Computed values

## SrPtAuAl5 (Imm2), (100) surface, ending in SrPtAuAl5 over SrPtAuAl5
r2SCAN results
Δz of surface Al (positive away from the slab center): -0.04 angstrom
Δz of surface Au (positive away from the slab center): -0.07 angstrom
Δz of surface Sr (positive away from the slab center): 0.03 angstrom
Δz of surface Pt (positive away from the slab center): -0.14 angstrom

## ThBi2 (P4/nmm), (100) surface, ending in half a plane of ThBi2 over ThBi2
r2SCAN+rVV10 results
Δz of surface Th (positive away from the slab center): -0.43 angstrom
Δz of surface Bi (positive away from the slab center): 0.00 angstrom

## NdTlTe$_2$ (10$\bar{1}$10) (#166), Te-terminated, with TlNd beneath
r2SCAN+rVV10 results
Δz of surface Te (positive away from the slab center): -0.05 angstrom

## SrCuSb (P63/mmc), (10-12) surface, ending in CuSb over 2 Sr
r2SCAN+rVV10 results
Δz of surface Cu (positive away from the slab center): -0.31 angstrom
Δz of surface Sb (positive away from the slab center): 0.01 angstrom

## BaAl2Sb2O7 (R32), (01-12) surface, ending in SbO over O
r2SCAN results
Δz of surface Sb (positive away from the slab center): -0.12 angstrom
Δz of surface O (positive away from the slab center): 0.08 angstrom

## YCrO4F (C2/m), (110) surface, ending in half a plane of O over half a plane of O and Cr
r2SCAN results
Δz of surface O (positive away from the slab center): 0.08 angstrom

## InYSr$_2$S$_5$ (100) (#36), terminated by a half layer of InYSr2S5, with InYSr2S5 beneath
r2SCAN results
Δz of surface Sr (positive away from the slab center): -0.29 angstrom
Δz of surface In (positive away from the slab center): -0.21 angstrom
Δz of surface Y (positive away from the slab center): -0.38 angstrom

## Sc8CoNi2 (C2/m), (010) surface, ending in Sc8CoNi2 over Sc8CoNi2
r2SCAN results
Δz of surface Co (positive away from the slab center): -0.49 angstrom
Δz of surface Ni (positive away from the slab center): -0.43 angstrom

## PdO$_2$ (100) (#58), O-terminated, with Pd beneath
r2SCAN results
Δz of surface O (positive away from the slab center): 0.24 angstrom

## AlBa$_3$O$_4$F (010) (#62), Ba-terminated, with O beneath
r2SCAN results
Δz of surface Ba (positive away from the slab center): -0.14 angstrom

## B8 AlAs (10$\bar{1}$0), As-terminated, with 2 Al beneath
r2SCAN results
Δz of surface As (positive away from the slab center): 0.34 angstrom

## VMg$_2$O$_3$ (10$\bar{1}$2) (#164), VMg2O3-terminated, with VMg2O3 beneath
r2SCAN+U results
Δz of surface O (positive away from the slab center): 0.01 angstrom
Δz of surface Mg (positive away from the slab center): -0.04 angstrom
Δz of surface V (positive away from the slab center): 0.00 angstrom